Calculated properties

| Crystal | Case | Functional | Remark | Smallest pseudocubic lattice constant [Å] | b_pc (a_pc ≤ b_pc ≤ c_pc) [Å] | max(a_pc, b_pc, c_pc) [Å] |
|---|---|---|---|---|---|---|
| monoclinic (P21/c) Hf0.5Zr0.5O2 with Mg on 3.12% of the cation sites and compensating vacancies on 1.56% of the O sites | clamped to the polar phase's (111) plane at +2% biaxial strain, in its own lowest orientation, one quasi-random Zr16Hf15MgO63 cell | r²SCAN | not checked against measurements | 4.973 | 5.132 | 5.328 |
| antipolar orthorhombic (Pbca) Hf0.5Zr0.5O2 with Lu on 12.5% of the cation sites and compensating vacancies on 3.12% of the O sites | stress-free, one quasi-random Hf14Zr14Lu4O62 cell | LDA | not checked against measurements | 5.015 | 5.056 | 5.183 |
| polar orthorhombic (Pca21) Hf0.5Zr0.5O2 with Al on 6.25% of the cation sites and compensating vacancies on 1.56% of the O sites | clamped to the polar phase's (001) plane at +3% biaxial strain, in its own lowest orientation, one quasi-random Hf15Zr15Al2O63 cell | r²SCAN+rVV10 | not checked against measurements | 4.935 | 5.169 | 5.397 |
| Sb-doped monoclinic ZrO2 (P21/c) with Sb on 12.5% of cation sites and charge-compensating vacancies on 3.12% of O sites | stress-free, one quasi-random Zr28Sb4O62 cell | PBEsol | not checked against measurements | 5.169 | 5.196 | 5.381 |
| HfO2 + 6.25 at.% La + 3.12 at.% Mo (cation basis), orthorhombic Pbca, antipolar | stress-free, one quasi-random Hf29La2MoO64 cell | PBEsol | not checked against measurements | 5.032 | 5.082 | 5.240 |
| Sn:ZrO2, monoclinic P21/c, with Sn on 3.12% of cation sites and uncompensated V_O on 1.56% of O sites | stress-free, one quasi-random Zr31SnO63 cell | HSE06 | not checked against measurements | 5.139 | 5.206 | 5.323 |
| magnesium-doped monoclinic Hf0.5Zr0.5O2, S.G. P21/c, 3.12% cation-site doping, O-site vacancies 1.56% compensating and 3.12% uncompensated | stress-free, one quasi-random Zr16Hf15MgO61 cell | r²SCAN | not checked against measurements | 5.129 | 5.187 | 5.306 |
| 6.25% Si-substituted monoclinic HfO2, P21/c, with dopant layers occupying successive neighbouring cation planes perpendicular to c of the polar phase | stress-free, Hf30Si2O64 cell | HSE06 | not checked against measurements | 5.103 | 5.115 | 5.340 |